[r2SCAN+rVV10] triclinic C20H32CoN6O12 (P-1, #2): number of electrons in occupied 2p states per N atom = 2.6, mean energy of the filled nitrogen 2p states measured from the valence band edge = -6.56 eV, number of electrons in occupied 1s states per H atom = 0.6, mean energy of the filled hydrogen 1s states measured from the valence band edge = -6.82 eV, number of electrons in occupied 3d states per Co atom = 7.2, mean energy of the filled cobalt 3d states measured from the valence band edge = -1.79 eV
[r2SCAN + SOC] Sn3PoS8 (R-3m): valence-band spin splitting = 0.00 meV, valence-band spin-splitting coefficient α = 0.00 eV Å, conduction-electron spin splitting = 0.00 meV, CB spin-splitting coefficient α = 0.00 eV Å
[r2SCAN+rVV10] orthorhombic PtMgSe2 (Immm, #71): CIELAB lightness L* = 68, CIELAB a* = -5, b* (CIELAB color) = -3, metric chroma C*ab = 6
[r2SCAN+rVV10 shifted to the HSE06 gap] orthorhombic BiMg (P212121, #19): refractive index n (λ → ∞) = 4.96, optical permittivity ε_opt = 24.6, RI at 589 nm = 3.89, long-wavelength birefringence = 1.395, birefringence Δn at 589 nm = 0.434, optical absorption edge at 1 μm⁻¹ (direct transitions only) = 0.45 eV
[r2SCAN+U] monoclinic Ca3Mn3As4O16 (P21/c, #14): ⟨V_Bader⟩(Ca) = 12.5 Å³, ⟨V_Bader⟩(Mn) = 11.3 Å³, ⟨V_Bader⟩(As) = 7.8 Å³, ⟨V_Bader⟩(O) = 16.2 Å³
[r2SCAN] CaScP (I4/mmm): electric field gradient Vzz at Ca = -2.24 ×10²¹ V/m², Ca quadrupolar asymmetry parameter ηQ = 0.00, Ca NQCC (absolute value) = 2.21 MHz, Ca NQR frequency ν_NQR (highest line) = 0.473 MHz, electric field gradient Vzz at Sc = -3.55 ×10²¹ V/m², Sc quadrupolar asymmetry parameter ηQ = 0.56
[r2SCAN] trigonal K2SO3 (P-3m1, #164): n-type DOS effective mass = 3.4 m_0, conduction band effective density of states Nc at room temperature = 1.6e+20 per cm³, energy offset of the second conduction band from the first = 0.45 eV, hole effective mass mh* = 8.9 m_0, mdh* = 9.5 m_0, valence-band effective DOS at room temperature = 7.3e+20 per cm³
[r2SCAN+rVV10] GaC3H7S2 (P-1): number of electrons in occupied 4s states per Ga atom = 1.0, mean energy of the filled gallium 4s states measured from the valence band edge = -6.57 eV, number of electrons in occupied 4p states per Ga atom = 1.6, number of electrons in occupied 2p states per C atom = 3.4, mean energy of the filled carbon 2p states measured from the valence band edge = -4.89 eV, number of electrons in occupied 1s states per H atom = 0.7